DFT results

At the DFT-HSE06 level, Ga5Al2P3Sb4 (R3m) (+3% biaxial strain in the (0001) plane) shows a theoretical energy band gap of 0.00 eV.
Experimentally, UO3 (Pm-3m) has a density of 6.67 g/cm³ (δ, X-ray) and a = 4.156 Å (ReO3 type, unstable form). At the DFT-HSE06 level, δ-UO3 shows a crystal density of 6.852 g cm⁻³, a mean distance to the closest neighbouring atom of 2.054 Å, a length of lattice vector a of 4.108 Å and a min. NN distance for U of 2.054 Å.
At the DFT-PBEsol level, Rb2HCl (P4/mmm, No. 123) shows a wavenumber of the lowest-lying optical phonon at the Brillouin zone centre (negative if imaginary) of 37.37 1/cm, an average electronic part of the relative permittivity of 2.611, a long-wavelength index of refraction (isotropic average) of 1.616 and an optical anisotropy Δn (ne − no) of -0.004.
At the DFT-r2SCAN level, Nb4InGaC2 (P-6m2) shows a D(E) averaged from about 0.2 eV below to about 0.2 eV above EF of 0.430 states/eV per atom.
At the PET-OMat-S (machine-learned potential) level, Pd7AlGe2 (I4/mmm, No. 139) shows a wavenumber of the lowest-lying optical phonon at the Brillouin zone centre (negative if imaginary) of 74.35 1/cm.
According to DFT-HSE06, Cs2Rb2AuBr2Cl (P2/m, No. 10) has a theoretical energy band gap of 3.92 eV.
According to DFT-r2SCAN, Co2Ni3PtGe6 (Pm, No. 6) has a D(E) averaged from about 0.4 eV below to about 0.4 eV above EF of 0.324 states/eV per atom.
According to DFT-r2SCAN, In2Al3AsSb4 (R3m) (remark: doubtful: the gap is so narrow that the bands may be inverted) has a CBM effective mass of 0.06 m₀.
At the r2SCAN+D3(BJ)-ATM level, Ca2Sc3Se6 (C2/m) shows a D(E) averaged from about 0.4 eV below to about 0.4 eV above EF of 0.345 states/eV per atom.
According to MACE-MPA-0 (machine-learned potential), Co5Pb (Cmmm, No. 65) has a wavenumber of the lowest-lying optical phonon at the Brillouin zone centre (negative if imaginary) of 30.46 1/cm.
According to DFT-PBEsol, MgZnO2 (R-3m) (remark: without LO-TO splitting) has a highest-frequency Γ mode without LO–TO splitting of 535 1/cm.
According to DFT-PBEsol, Nb3V5Ni (Imm2) has an average volume per atom of 14.2 Å3/atom.
At the DFT-PBEsol level, BaYAlO4 (Imma, No. 74) shows a formation energy from the elements of -3.02 eV/atom.
According to DFT-r2SCAN, W3MoO12 (I4mm, No. 107) ((110) biaxial strain, ε = +1%) has an E(ε) − E(0) of 1.660 meV atom⁻¹ and a mean biaxial stress (tension positive) of 2.163 GPa.
According to SevenNet-0+D3(BJ) (machine-learned potential), Ba2Bi2O5 (P21/c, No. 14) has an average volume per atom of 18.8 Å3/atom.
According to DFT-HSE06, Pd2AuSn (P4/mmm, No. 123) (remark: doubtful: it relaxed to a cell whose proportions differ from the given one's by over 8%) has a ΘD (elastic) of 192.7 K.